Computed values

HfZrNiCo in F-43m, #216 by MACE-MPA-0 (machine-learned potential) -> bulk modulus B 138 GPa
TaCoNi in Cmcm by HSE06 -> bulk modulus B 252 GPa
In4B2As5Sb in P3m1, #156 by BEEF-vdW -> bulk modulus B 51 GPa
LuV2O6 in C2/m, #12 by SevenNet-0 (machine-learned potential) (remark: doubtful: it relaxed to a cell whose proportions differ from the given one's by over 8%) -> bulk modulus B 105 GPa
Sc2Pt8Bi in P4/mmm, #123 by SevenNet-l3i5 (machine-learned potential) -> bulk modulus B 138 GPa
Sc4GaC2Bi in P-6m2, #187 by PBEsol -> bulk modulus B 96 GPa
Ti5Co4Ag in P4/mmm, #123 by EAM (force field) (remark: doubtful: it relaxed to a cell whose proportions differ from the given one's by over 8%) -> bulk modulus B 129 GPa
Hf3Ti3CoSb2 in P-62m, #189, in the Hf3Zr3CoSb2 lattice by PET-OMat-S (machine-learned potential) -> bulk modulus B 80 GPa
Si4H8N2S2 in C2/c, #15 by rVV10 -> bulk modulus B 12 GPa
Zr3CuAs in Cmcm, #63 by PET-MAD-S 1.6 (machine-learned potential) -> bulk modulus B 105 GPa
Ga6As5Sb in P3m1, #156 by GFN1-xTB (tight binding) -> bulk modulus B 56 GPa
C5H8BrIN2OS in P-1 by r²SCAN+D3(BJ) -> bulk modulus B 12 GPa
ZrBi in P213 by HSE06 -> bulk modulus B 102 GPa
C6H12P2O8 in P-1 by rVV10 -> bulk modulus B 14 GPa
Ti4CdAu in Pmmn, #59 by PBEsol -> bulk modulus B 126 GPa
Hf4C3N in Cmmm, #65 by r2SCAN -> bulk modulus B 264 GPa